DFT results

At the GGA-PBE level, orthorhombic Hf2TaGe4Si2 [C222] (remark: doubtful: it includes the strain energy of another functional's geometry) shows a mixing enthalpy with respect to C222 Ta3Ge4Si2 and C222 Hf3Ge4Si2 of -11.65 meV atom⁻¹.